Calculations on zinc incorporated on the thallium sublattice (ZnTl) in TlTe (C2/c) (1 of 16 replaced) with DFT-PBEsol (remark: doubtful) yield a DOS within ~0.4 eV of EF of 0.214 states/eV per atom.